Relaxed structures from a DFT study of the Ti adatom on Si/Ti-terminated C54 TiSi2(100)

They can include metastable forms and reference structures, such as a clean host or a free molecule. Learned potentials proposed many of the starting structures, and made any amorphous part.

A slab (Si64Ti33), relaxed in r2SCAN with the first 36 atoms held:
97
Lattice="11.8455 0 0 0.4161 11.8382 0 0 0 23" pbc="T T F"
Si 2.033 0.962 6.5
Si 7.956 0.962 6.5
Ti 0.104 2.96 6.5
Ti 6.027 2.96 6.5
Si 4.098 4.957 6.5
Si 10.021 4.957 6.5
Si 2.241 6.881 6.5
Si 8.164 6.881 6.5
Ti 0.312 8.879 6.5
Ti 6.235 8.879 6.5
Si 4.306 10.876 6.5
Si 10.229 10.876 6.5
Ti 0 0 7.695
Ti 5.923 0 7.695
Si 3.994 1.998 7.695
Si 9.917 1.998 7.695
Si 2.137 3.921 7.695
Si 8.06 3.921 7.695
Ti 0.208 5.919 7.695
Ti 6.131 5.919 7.695
Si 4.202 7.917 7.695
Si 10.125 7.917 7.695
Si 2.345 9.84 7.695
Si 8.268 9.84 7.695
Ti 2.961 0 8.889
Ti 8.884 0 8.889
Si 1.033 1.998 8.889
Si 6.955 1.998 8.889
Si 5.098 3.921 8.889
Si 11.021 3.921 8.889
Ti 3.169 5.919 8.889
Ti 9.092 5.919 8.889
Si 1.241 7.917 8.889
Si 7.163 7.917 8.889
Si 5.306 9.84 8.889
Si 11.229 9.84 8.889
Si 5.216 6.886 10.044
Si 11.146 6.901 10.048
Si 5.011 0.987 10.075
Si 10.931 0.979 10.063
Ti 8.997 2.94 10.087
Ti 3.075 2.958 10.081
Si 1.124 4.93 10.067
Si 7.048 4.924 10.057
Ti 3.265 8.885 10.071
Ti 9.188 8.862 10.055
Si 1.335 10.874 10.068
Si 7.244 10.879 10.078
Si 8.139 6.846 11.247
Si 10.195 10.877 11.241
Si 2.07 0.947 11.31
Si 7.957 0.945 11.349
Si 4.107 4.987 11.282
Si 10.04 4.986 11.28
Si 2.217 6.867 11.261
Ti 0.32 8.87 11.319
Ti 6.233 8.85 11.273
Si 4.3 10.908 11.268
Ti 0.11 2.944 11.352
Ti 6.017 2.962 11.359
Ti 11.816 0.02 12.41
Si 2.253 3.906 12.412
Si 8.216 3.861 12.383
Si 10.077 7.836 12.404
Si 4.125 7.891 12.405
Si 8.279 9.809 12.444
Ti 5.907 0.016 12.535
Si 3.989 2.001 12.542
Ti 6.143 5.899 12.499
Ti 0.225 5.955 12.546
Si 2.4 9.87 12.492
Si 9.932 1.955 12.556
Si 10.998 9.766 13.437
Si 5.3 9.724 13.478
Si 4.871 4.059 13.714
Si 10.802 4.075 13.698
Ti 8.968 5.908 13.664
Ti 3.09 5.958 13.676
Si 7.201 7.883 13.707
Ti 9.356 11.738 13.716
Ti 3.456 11.793 13.683
Si 1.228 7.966 13.93
Si 1.097 1.66 13.954
Si 7.063 1.554 14.192
Si 7.084 4.245 14.458
Si 1.129 4.404 14.514
Si 5.094 7.205 14.636
Si 10.934 7.121 14.655
Ti 1.038 10.693 14.678
Ti 9.08 2.825 14.845
Ti 3.045 2.922 14.839
Ti 9.155 8.887 14.803
Ti 3.341 8.984 14.831
Si 7.306 10.655 14.818
Si 4.891 1.201 14.935
Si 10.917 0.968 14.97
Si 5.025 10.763 15.628

A slab (Si64Ti33), relaxed in r2SCAN with the first 36 atoms held:
97
Lattice="11.8455 0 0 0.4161 11.8382 0 0 0 23" pbc="T T F"
Si 2.033 0.962 6.5
Si 7.956 0.962 6.5
Ti 0.104 2.96 6.5
Ti 6.027 2.96 6.5
Si 4.098 4.957 6.5
Si 10.021 4.957 6.5
Si 2.241 6.881 6.5
Si 8.164 6.881 6.5
Ti 0.312 8.879 6.5
Ti 6.235 8.879 6.5
Si 4.306 10.876 6.5
Si 10.229 10.876 6.5
Ti 0 0 7.695
Ti 5.923 0 7.695
Si 3.994 1.998 7.695
Si 9.917 1.998 7.695
Si 2.137 3.921 7.695
Si 8.06 3.921 7.695
Ti 0.208 5.919 7.695
Ti 6.131 5.919 7.695
Si 4.202 7.917 7.695
Si 10.125 7.917 7.695
Si 2.345 9.84 7.695
Si 8.268 9.84 7.695
Ti 2.961 0 8.889
Ti 8.884 0 8.889
Si 1.033 1.998 8.889
Si 6.955 1.998 8.889
Si 5.098 3.921 8.889
Si 11.021 3.921 8.889
Ti 3.169 5.919 8.889
Ti 9.092 5.919 8.889
Si 1.241 7.917 8.889
Si 7.163 7.917 8.889
Si 5.306 9.84 8.889
Si 11.229 9.84 8.889
Si 10.921 0.987 10.047
Si 1.121 4.979 10.04
Si 5.012 0.964 10.07
Ti 8.977 2.949 10.075
Ti 3.074 2.99 10.054
Si 7.048 4.942 10.092
Si 5.209 6.919 10.085
Si 11.14 6.879 10.055
Ti 3.271 8.891 10.097
Ti 9.211 8.852 10.068
Si 1.322 10.849 10.051
Si 7.26 10.851 10.072
Si 2.022 0.919 11.207
Si 7.95 0.932 11.266
Ti 6.034 2.94 11.326
Ti 11.93 2.989 11.25
Si 4.169 4.973 11.319
Si 10.01 4.957 11.277
Si 2.226 6.9 11.305
Si 8.125 6.882 11.345
Ti 6.205 8.904 11.346
Ti 12.15 8.893 11.323
Si 4.279 10.903 11.311
Si 10.249 10.908 11.283
Si 3.816 2.052 12.345
Si 2.165 4.061 12.355
Ti 0.208 5.865 12.445
Si 8.486 9.702 12.358
Ti 11.836 0.065 12.526
Si 9.89 1.958 12.472
Si 8.067 3.907 12.496
Si 10.136 7.813 12.451
Si 4.17 7.936 12.544
Si 2.304 9.908 12.522
Ti 6.341 11.807 12.517
Ti 6.144 5.931 12.593
Si 1.273 2.09 13.29
Si 7.148 1.942 13.646
Ti 9.173 11.759 13.638
Ti 2.945 0.082 13.716
Ti 9.166 5.853 13.702
Si 1.145 7.901 13.668
Si 5.056 9.925 13.736
Si 11.057 3.856 13.758
Ti 3.036 5.959 13.768
Si 11.265 10.004 13.825
Si 4.955 1.669 14.379
Si 7.317 10.015 14.362
Ti 3.026 3.163 14.741
Si 5.013 4.666 14.656
Si 7.292 7.219 14.667
Ti 9.135 2.787 14.811
Si 7.296 4.617 14.844
Ti 9.382 8.642 14.764
Ti 3.082 8.952 14.828
Si 11.383 6.556 14.901
Si 4.99 7.197 14.866
Si 1.306 11.124 14.999
Si 10.624 0.537 15.06
Si 1.036 4.672 15.149
Ti 0.657 1.978 15.568
